Calculated properties

1. ordered MnSi0.5Ge0.5(001) in P21, #4, slab thickness = 13.8 Å: DFT-r2SCAN calculated band gap 0.0 eV
2. Ge2SnN4 in Cc, #9: GLLB-SC calculated band gap 1.7 eV
3. B3 aluminum arsenide(110), slab thickness = 4.1 Å: DFT (LDA) calculated band gap 1.9 eV; vs expt.: bulk AlAs (sphalerite, F-43m): band gap = 2.23 eV (298 K)
4. wurtzite cadmium(II) sulfide: DFT-PBEsol calculated band gap 1.1 eV; vs expt.: band gap = 2.4 eV (bulk)